First-principles data

We ran SevenNet-l3i5+D3(BJ) (machine-learned potential) on ordered AlP0.5Sb0.5 (No. 160) (at 4 GPa) and found that its lowest optical phonon frequency at Γ (imaginary shown as negative) is 63.62 cm-1. When Sc2Sb2Se3Te3 (No. 8) is calculated with SevenNet-0+D3(BJ) (machine-learned potential), the lowest optical phonon frequency at Γ (imaginary shown as negative) is 42.39 cm-1. We ran PET-OMAD-S (machine-learned potential) on ordered Si0.5Ge0.25Sn0.25 (No. 156) (-1.5% axial strain in the [1-100] direction) and found that its lowest optical phonon frequency at Γ (imaginary shown as negative) is 45.09 cm-1. When zinc silicon nitride (No. 156) is calculated with LAK (remark: doubtful), the lowest optical phonon frequency at Γ (imaginary shown as negative) is 147.8 cm-1. When SnSi11 (No. 156) is calculated with GFN1-xTB (tight binding), the lowest optical phonon frequency at Γ (imaginary shown as negative) is 39.41 cm-1. When an ultrathin sheet of TiSnSe4 is calculated with PET-OMat-S (machine-learned potential), the lowest optical phonon frequency at Γ (imaginary shown as negative) is -85.70 cm-1. When SD-Li2PNO2 ((010) in-plane biaxial strain of +2%) is calculated with PBEsol, the lowest optical phonon frequency at Γ (imaginary shown as negative) is 190.6 cm-1, the mean clamped-ion dielectric constant is 3.007 and the zero-frequency electronic refractive index (directional average) is 1.734. When KAlZr2O6 (No. 38) is calculated with SevenNet-l3i5 (machine-learned potential), the lowest optical phonon frequency at Γ (imaginary shown as negative) is 75.59 cm-1. When PdPtS4O10 (No. 2) is calculated with rVV10, the lowest optical phonon frequency at Γ (imaginary shown as negative) is 59.66 cm-1. We ran PET-OMat-S (machine-learned potential) on HfWNb2N4 (P2/m) and found that its lowest optical phonon frequency at Γ (imaginary shown as negative) is -242.5 cm-1. We ran PET-OMat-S (machine-learned potential) on CoNi3Si2 (P-3m1) and found that its lowest optical phonon frequency at Γ (imaginary shown as negative) is 137.9 cm-1. When Hg2MgSTe2 (No. 44) (+2% axial strain in the [100] direction) is calculated with PBEsol, the lowest optical phonon frequency at Γ (imaginary shown as negative) is 15.53 cm-1. We ran PBE+D3(BJ) on RuBiO3 (No. 148) and found that its lowest optical phonon frequency at Γ (imaginary shown as negative) is -100.6 cm-1. We ran optB88-vdW on Au3Zn (Pm-3m) (on the lattice of Au3Cd) and found that its lowest optical phonon frequency at Γ (imaginary shown as negative) is 51.48 cm-1. We ran MACE-MPA-0 (machine-learned potential) on RbScNiN2 (No. 115) and found that its lowest optical phonon frequency at Γ (imaginary shown as negative) is 60.26 cm-1. We ran SevenNet-0 (machine-learned potential) on NbZrTi2O8 (No. 44) and found that its lowest optical phonon frequency at Γ (imaginary shown as negative) is 77.28 cm-1.